Simulation summary

Calculations on TiCl₄* on Si-terminated C54-TiSi₂(111) with 3.7 preadsorbed N(CH₃)₂* per nm² (1.36 nm² cell) with RPBE//rev-vdW-DF2 (remark: the same calculation in rev-vdW-DF2 missed its lab check on clean surfaces) yield an E_ad (negative = bound) of -0.05 eV. Calculations on Hf(NMe2)4 adsorbed on bare 4H-SiC(11-20) (coverage 0.93 per nm², intact) with r2SCAN+rVV10 (remark: this method missed its lab check; partly dissociated, with a bond stretched by over 18%) yield an energy of adsorption, negative when adsorption is favorable of -5.58 eV. Calculations on N₂O on O/Ir(111) at an O precoverage of 9.7 atoms/nm² (1.03 nm² cell) with r2SCAN+rVV10//rev-vdW-DF2 (remark: the same calculation in rev-vdW-DF2 missed its lab check on clean surfaces; the search may have missed a lower arrangement of the layer) yield an E_ad (negative = bound) of -0.30 eV. With r2SCAN+rVV10//rev-vdW-DF2, we obtain for H₂ adsorbed on (321)-oriented molybdenum after prior adsorption of 2.4 C₅H₅ groups per nm² (1.67 nm² cell) (remark: the same calculation in rev-vdW-DF2 missed its lab check on clean surfaces; the layer has a lower arrangement that the search missed) an E_ad (negative = bound) of -0.56 eV. Calculations on Al(CH3CH(CH2)CH3)3 adsorbed on Al-terminated RuAl(100) precovered with 2.5 (Cp) per nm² (1.61 nm² cell) with r2SCAN+rVV10//rev-vdW-DF2 (remark: the same calculation in rev-vdW-DF2 missed its lab check on clean surfaces) yield an E_ad (negative = bound) of -1.01 eV. With RPBE//rev-vdW-DF2, we obtain for TiCpCl3 adsorbed on Al-terminated Al3Ti(110) precovered with 17.1 H per nm² (1.4 nm² cell) (remark: the same calculation in rev-vdW-DF2 missed its lab check on clean surfaces; the layer rearranges into a higher form than its reference, and a lower one may exist; the search may have missed a lower arrangement of the layer) an E_ad (negative = bound) of 0.26 eV and a ΔE_ads relative to the clean surface (positive = weaker adsorption) of 0.36 eV. Calculations on adsorbed HCl on NiSi(111) (mixed Ni/Si termination, H precoverage 2.6 nm⁻²) (1.16 nm² cell) with RPBE//rev-vdW-DF2 (remark: the same calculation in rev-vdW-DF2 missed its lab check on clean surfaces) yield an E_ad (negative = bound) of 0.04 eV and a ΔE_ads relative to the clean surface (positive = weaker adsorption) of 0.00 eV. Calculations on AlI3 adsorbed on Al-terminated γ-TiAl(110) precovered with 4.4 N(CH3)2 per nm² (1.37 nm² cell) with RPBE//rev-vdW-DF2 (remark: the same calculation in rev-vdW-DF2 missed its lab check on clean surfaces; the surface itself rearranges; the layer rearranges into a higher form than its reference, and a lower one may exist) yield an E_ad (negative = bound) of 0.70 eV. With rev-vdW-DF2//r2SCAN+rVV10, we obtain for fluorinated α-Al₂O₃(0001) (5.1 nm⁻² terminal F, 5.1 nm⁻² bridging F) with adsorbed WF₆ (coverage 0.73 per nm², intact) (remark: not checked against measurements) an energy of adsorption, negative when adsorption is favorable of -0.36 eV. Calculations on CH3 adsorbed on Ru(10-15) precovered with 2.2 tmm per nm² (1.35 nm² cell, tmm: trimethylenemethane) with optB88-vdW//rev-vdW-DF2 (remark: the same calculation in rev-vdW-DF2 missed its lab check on clean surfaces; the layer rearranges into a lower form than its reference; the layer has a lower arrangement that the search missed; the search may have missed a lower arrangement of the layer) yield an E_ad (negative = bound) of -2.37 eV and a ΔE_ads relative to the clean surface (positive = weaker adsorption) of 0.18 eV. With HSE06-D3//r2SCAN+rVV10, we obtain for PH3 adsorbed on bare amorphous HfO2 (coverage 0.84 per nm², intact) (remark: not checked against measurements; one small patch, and a learned potential made the glass) an energy of adsorption, negative when adsorption is favorable of -1.20 eV. With optB88-vdW//rev-vdW-DF2, we obtain for AlH2(hfac) adsorbed on Al/Cu-terminated η2-CuAl(001) (axes b < c < a) (hfac: hexafluoroacetylacetonate) (remark: the same calculation in rev-vdW-DF2 missed its lab check) an E_ad (negative = bound) of -3.60 eV and a formation energy (reference states: Al(s), H₂O(g), CH₄(g), HF(g), H₂(g)) of 4.71 eV. With RPBE//rev-vdW-DF2, we obtain for the cyclo[C(CH₂CH₃)CH₂CH₂CH₂CH] surface species on rhodium (100) (remark: the same calculation in rev-vdW-DF2 missed its lab check) an E_ad (negative = bound) of 0.18 eV and a ΔE_f [CH₄(g)/H₂(g) reference] of 6.97 eV. With RPBE-D3//r2SCAN+rVV10, we obtain for acetic acid adsorbed on GaAs(110), with one OH on each top Ga and one H on each top As (coverage 0.74 per nm², intact) (remark: not checked against measurements; the surface is metastable, as it has a lower form) an energy of adsorption, negative when adsorption is favorable of -0.83 eV. With r2SCAN+rVV10//rev-vdW-DF2, we obtain for MoF₅ on Si-precovered (17.7 nm⁻²), Si-terminated Mo₃Si(110) (1.35 nm² cell) (remark: the same calculation in rev-vdW-DF2 missed its lab check on clean surfaces; the surface itself rearranges; the search may have missed a lower arrangement of the layer) an E_ad (negative = bound) of -2.45 eV. With rev-vdW-DF2//r2SCAN+rVV10, we obtain for ZrCl4 adsorbed on α-quartz SiO2(10-10) with 7.6 vicinal silanols per nm² (coverage 0.76 per nm², intact) (remark: the same calculation in r2SCAN+rVV10 missed its lab check) an energy of adsorption, negative when adsorption is favorable of -0.80 eV. With optB88-vdW//rev-vdW-DF2, we obtain for Cu(P(CH3)3)(acac) adsorbed on Al-terminated θ-CuAl2(001) precovered with 8.2 O per nm² (1.83 nm² cell, acac: acetylacetonate) (remark: the same calculation in rev-vdW-DF2 missed its lab check on clean surfaces; the surface itself rearranges; the layer rearranges into a lower form than its reference; it may split as it lands; the search may have missed a lower arrangement of the layer) an E_ad (negative = bound) of -3.85 eV. Calculations on SiF₂ adsorbed on Si-terminated ZrSi₂(021) (c < a < b) with optB88-vdW//rev-vdW-DF2 (remark: the same calculation in rev-vdW-DF2 missed its lab check) yield an E_ad (negative = bound) of -2.03 eV and a formation energy E_f with respect to gaseous HF, SiH₄ and H₂ of -3.23 eV. Calculations on Si2H6 adsorbed on Si(111), with one Cl on each top Si atom (coverage 0.87 per nm², intact) with rev-vdW-DF2//r2SCAN+rVV10 (remark: not checked against measurements; at best metastable, as a reacted form is lower in r2SCAN+rVV10) yield an energy of adsorption, negative when adsorption is favorable of -0.21 eV. Calculations on I atom adsorbed on the mixed Al/Ir-terminated IrAl(110) surface with 4.9 I/nm² preadsorbed (1.02 nm² cell) with rev-vdW-DF2 (remark: this method missed its lab check on clean surfaces) yield an E_ad (negative = bound) of -2.35 eV and a ΔE_ads relative to the clean surface (positive = weaker adsorption) of 0.57 eV. Calculations on MeOH adsorbed on bare β-Si3N4(10-10) (coverage 0.76 per nm², intact) with rev-vdW-DF2//r2SCAN+rVV10 (remark: not checked against measurements) yield an energy of adsorption, negative when adsorption is favorable of -1.74 eV. Calculations on CO adsorbed on bare tetragonal SrTiO3(001), TiO2-ended (coverage 0.83 per nm², intact) with rev-vdW-DF2//r2SCAN+rVV10 (remark: its spin isn't that in which it was relaxed; the gap nearly closes, so it's sensitive to the cell and method; the real surface's reconstruction is left out; a bond of the surface opens) yield an energy of adsorption, negative when adsorption is favorable of -1.01 eV. With optB88-vdW//rev-vdW-DF2, we obtain for SiCl3N(CH3)2 adsorbed on Si/Ti-terminated Ti5Si3(0001) (remark: the same calculation in rev-vdW-DF2 missed its lab check; the program warned about an electronic state; some starts fell apart, so it may be short-lived) an E_ad (negative = bound) of -1.16 eV and an E_form relative to CH₄, NH₃, SiH₄, HCl and H₂ gases of -2.37 eV. Calculations on SiH3Cl adsorbed on Si-terminated TaSi2(10-12) precovered with 7.9 CH3O per nm² (1.53 nm² cell) with rev-vdW-DF2 (remark: this method missed its lab check on clean surfaces; the surface itself rearranges; an adsorbed state may be short-lived; it may split as it lands; the layer has a lower arrangement that the search missed; the search may have missed a lower arrangement of the layer; may include a further rebuilding of the surface) yield an E_ad (negative = bound) of -0.38 eV and a ΔE_ads relative to the clean surface (positive = weaker adsorption) of 0.58 eV. With optB88-vdW//rev-vdW-DF2, we obtain for Si2H6 adsorbed on Ru/Si-terminated CsCl-type RuSi(110) precovered with 3.1 PF3 per nm² (0.97 nm² cell) (remark: the same calculation in rev-vdW-DF2 missed its lab check on clean surfaces; an adsorbate has partly split; it may split as it lands) an E_ad (negative = bound) of -1.98 eV and a ΔE_ads relative to the clean surface (positive = weaker adsorption) of 0.57 eV. Calculations on AlH(CH₃)₂ on Al-precovered (17.2 nm⁻²), Al-terminated Al₃Ta(110) (1.4 nm² cell) with RPBE//rev-vdW-DF2 (remark: the same calculation in rev-vdW-DF2 missed its lab check on clean surfaces) yield an E_ad (negative = bound) of -0.59 eV and a ΔE_ads relative to the clean surface (positive = weaker adsorption) of 0.42 eV. With RPBE-D3//r2SCAN+rVV10, we obtain for SiH3(NMe2) adsorbed on fluorinated wurtzite ZnO(0001), with 5.6 bridging F per nm² (coverage 0.92 per nm², intact) (remark: not checked against measurements; the slab has an unscreened polarization field; a bond of the surface opens) an energy of adsorption, negative when adsorption is favorable of -1.57 eV. With RPBE//rev-vdW-DF2, we obtain for Al(CH₃)BrCl on Al-terminated ZrAl₃(110) with the ZrAl₃-type (D0₂₃) structure (remark: the same calculation in rev-vdW-DF2 missed its lab check) an E_ad (negative = bound) of -1.15 eV and a formation energy (reference states: Al(s), HBr(g), CH₄(g), HCl(g), H₂(g)) of -2.57 eV. With rev-vdW-DF2, we obtain for CH₃C(CH₂)NH₂ adsorbed on the Co/Si termination of CoSi₂(110) (remark: this method missed its lab check) an E_ad (negative = bound) of -1.67 eV and a formation energy E_f with respect to gaseous CH₄, NH₃ and H₂ of 1.57 eV. With r2SCAN+rVV10, we obtain for RuCp2 adsorbed on GaN(0001), with H on three in four of the top Ga atoms (coverage 0.95 per nm², intact) (remark: not checked against measurements; the slab has an unscreened polarization field; a bond of the surface opens) an energy of adsorption, negative when adsorption is favorable of -0.91 eV. Calculations on acetylacetone (enol) adsorbed on fluorinated bixbyite In2O3(111), with 10.1 F per nm² (coverage 0.56 per nm², intact) with ωB97M-V//r2SCAN+rVV10 (remark: not checked against measurements; one of several forms of this termination) yield an energy of adsorption, negative when adsorption is favorable of -1.48 eV. With RPBE//rev-vdW-DF2, we obtain for SiHCl₃ on the Si-terminated tetragonal WSi₂(112) surface at an initial Cl coverage of 8.0 atoms/nm² (1.24 nm² cell) (remark: the same calculation in rev-vdW-DF2 missed its lab check on clean surfaces; the surface itself rearranges; the layer rearranges into a lower form than its reference; may include a further rebuilding of the surface) an E_ad (negative = bound) of 0.24 eV and a ΔE_ads relative to the clean surface (positive = weaker adsorption) of 0.02 eV.